DFT results

orthorhombic Tl7Cu2F11 (Amm2, No. 38) / r2SCAN / largest atomic moment: 0.73 μB / magnetisation: 0.00 T / lead of parallel spins over the best other order: -45.3 meV per magnetic atom
tetragonal LiBaTaO4 (I-4, No. 82) / HSE06 / energy of formation: -2.85 eV/atom
HfMoO4(SeO3) (P3) / r2SCAN+D4 / volume: 17.4 Å³/atom
monoclinic CaMnPd2O6 (C2/m, No. 12) / r2SCAN+U / volume: 13.3 Å³/atom
hexagonal Hf2PbB (P63/mmc, No. 194) / r2SCAN / bulk modulus: 113 GPa
rhombohedral NH3Cl2 (R3m, No. 160) / r2SCAN+D4 / computed band gap: 3.51 eV
LiPt2Al (I4/mmm) / r2SCAN / bulk modulus: 172 GPa
monoclinic AuPH (C2/c, No. 15) / r2SCAN / net moment: 0.00 μB/atom